{"compound": "loss of Br⁻ from gaseous AlBrI2⁻ to give AlI2", "method": "ωB97M-V//ωB97X-D3(BJ)", "remark": "not checked against measurements", "0 K dissociation energy [eV]": 2.49}
{"compound": "gas-phase dissociation GaMe2(NHtBu)⁻ → GaMe(NHtBu)⁻ + CH3", "method": "ωB97M-V//ωB97X-D3(BJ)", "remark": "not checked against measurements; the ion is at best metastable", "0 K dissociation energy [eV]": 1.76}
{"compound": "gas-phase dissociation AlMe2(tBu)⁺ → AlMe2⁺ + tBu", "method": "ωB97M-V//ωB97X-D3(BJ)", "remark": "not checked against measurements", "0 K dissociation energy [eV]": 1.39}
{"compound": "gas-phase dissociation Mo(O2CH)2⁻ (rearranged) → Mo(O2CH) + O2CH⁻", "method": "ωB97M-V//ωB97X-D3(BJ)", "remark": "not checked against measurements; a ground state's spin is unsure", "0 K dissociation energy [eV]": 2.59}
{"compound": "the gas-phase dissociation SnCl2(OH)2⁺ → SnCl(OH)2 + Cl⁺", "method": "ωB97M-V//ωB97X-D3(BJ)", "remark": "not checked against measurements", "0 K dissociation energy [eV]": 5.76}
{"compound": "the gas-phase dissociation Mo(OMe)⁺ → Mo⁺ + OCH3", "method": "ωB97M-V//ωB97X-D3(BJ)", "remark": "not checked against measurements", "0 K dissociation energy [eV]": 2.82}
{"compound": "gas-phase CO elimination from FeBr(CO)4⁻ yielding FeBr(CO)3⁻", "method": "ωB97M-V//ωB97X-D3(BJ)", "remark": "not checked against measurements; the double hybrid and the other functionals disagree", "0 K dissociation energy [eV]": 0.69}
{"compound": "the gas-phase dissociation HfF4(C2H4)⁻ → HfF3(C2H4) + F⁻", "method": "ωB97M-V//ωB97X-D3(BJ)", "remark": "not checked against measurements", "0 K dissociation energy [eV]": 3.96}
{"compound": "gas-phase dissociation GeMe(OH)3⁺ → GeMe(OH)2 + OH⁺", "method": "ωB97M-V//ωB97X-D3(BJ)", "remark": "not checked against measurements", "0 K dissociation energy [eV]": 7.32}
{"compound": "gas-phase dissociation MoOCl(OMe)⁻ → MoCl(OMe)⁻ + O", "method": "ωB97M-V//ωB97X-D3(BJ)", "remark": "not checked against measurements", "0 K dissociation energy [eV]": 6.79}
{"compound": "the gas-phase dissociation FeCpCl(CO)2⁻ → FeCl(CO)2⁻ + Cp", "method": "ωB97M-V//ωB97X-D3(BJ)", "remark": "not checked against measurements; the double hybrid and the other functionals disagree; spin-contaminated", "0 K dissociation energy [eV]": 2.15}
{"compound": "loss of I⁻ from gaseous NiOI⁻ to give NiO", "method": "ωB97M-V//ωB97X-D3(BJ)", "remark": "not checked against measurements", "0 K dissociation energy [eV]": 2.76}